With PBEsol, we obtain for orthorhombic PtPdSi [Amm2, orthorhombic] (+0.8% isotropic strain within the (001) plane) a longest distance from Pd to its first shell of neighbours of 2.859 Å and a strain normal to the (001) plane of -1.086 %. With PBEsol, we obtain for monoclinic Co₅Pd₃ [C2/m, monoclinic] (under uniaxial strain of -4.5% in the [010] direction) a longest distance from Pd to its first shell of neighbours of 2.677 Å and a mean transverse strain of 1.338 %. With PBE+D3(BJ), we obtain for orthorhombic PdS₂ [Pbca, orthorhombic] (+1.6% isotropic strain within the (010) plane) a longest distance from Pd to its first shell of neighbours of 2.362 Å and a strain normal to the (010) plane of -0.437 %. With r2SCAN, we obtain for PdPtSn8 [C222] (+1.5% uniaxial strain along [100]) a longest distance from Pd to its first shell of neighbours of 2.822 Å and a mean transverse strain of -0.488 %.